Calculated properties

Formula  Symmetry  Case  Method  Remark  Result
atomic oxygen adsorbed on molybdenum (110) with oxygen preadsorbed at 6.2 atoms/nm²  -  1.12 nm² cell  RPBE//rev-vdW-DF2  the same calculation in rev-vdW-DF2 missed its lab check on clean surfaces  formation energy ΔE_f with respect to gaseous H2O and H2 -1.01 eV; shift in adsorption energy vs. the clean surface (positive if weaker) 0.40 eV
reaction 1/2 IrAl(s) + Al(CH3CH(CH2)CH3)3(g) → 1/2 IrAl3(s) + 21/4 C(s) + 27/4 CH4(g)  -  -  r2SCAN+rVV10//rev-vdW-DF2  this method missed its lab check, putting depositions too far uphill  electronic reaction energy ΔE_r -3.10 eV; free energy change of the reaction at 200 °C, 1 bar of each gas -6.99 eV; free energy change of the reaction at 300 °C, 1 bar of each gas -7.70 eV; free energy change of the reaction at 400 °C, 1 bar of each gas -8.40 eV
Co adatom on Co(0001), 1.5% biaxial tension  -  -  RPBE  not checked against measurements  E_d (hopping, easiest direction) 0.135 eV
non-crystalline In2O3  -  In atom (bonded to 5 O; 3.22 Å from the defect) at an O vacancy holding one H (charge +1; as H on metal; the missing O was bonded to 3 In; nearest metals In at 2.0 Å, In at 2.2 Å, In at 2.5 Å, In at 3.2 Å and In at 3.7 Å)  DFT (r2SCAN)  not checked against measurements; a learned potential made the glass; without the cell's charged background, about 0.2 eV higher per unit of positive charge; with the core hole its sign may differ  In 1s binding energy shift in the initial-state approximation, relative to the In mean in the pristine film 0.31 eV; initial-state In 1s core-level binding energy shift relative to the same atom in the defect-free structure 0.03 eV
wurtzite Al0.75Sc0.25N in which Zn replaces 2.08% of the cations and O replaces 2.08% of the anions  -  stress-free, one quasi-random Al35Sc12ZnN47O cell  hybrid DFT (HSE06)  not checked against measurements  lattice parameter a 3.221 Å; c-axis lattice parameter 5.011 Å
the gas-phase ligand exchange CuI + Si2H6 → CuH + SiH3SiH2I  -  -  collision-limit rate theory on ωB97M-V//ωB97X-D3(BJ)  not checked against measurements; no saddle was found, and the real rate may be far lower  log10 P_rxn per collision (upper limit, 100 °C, high-P limit) -11.5; log10 P_rxn per collision (upper limit, 200 °C, high-P limit) -9.0; log10 P_rxn per collision (upper limit, 300 °C, high-P limit) -7.4; log10 P_rxn per collision (upper limit, 400 °C, high-P limit) -6.3
Heusler Ru2NbAl  -  r2SCAN structure  r2SCAN + spin-orbit coupling + Boltzmann transport with a constant mean free path  the same calculation in r2SCAN missed its lab check; its Fermi surface is small, so slight doping could change this greatly; it has a gap, or nearly one, in some functional, so may be no metal  Hall carrier density at 295 K from the absolute value of the average Hall coefficient 0.314 ×10²² cm⁻³; Hall mobility per nm of mean free path at 295 K 0.888 cm² V⁻¹ s⁻¹
Ni2VAl  Fm-3m  r2SCAN structure  r2SCAN + Boltzmann transport with a constant mean free path  this method missed its lab check; the lattice has imaginary phonons at 295 K in one or more functionals  ordinary R_H (295 K, B → 0) 2.29 ×10⁻¹⁰ m³/C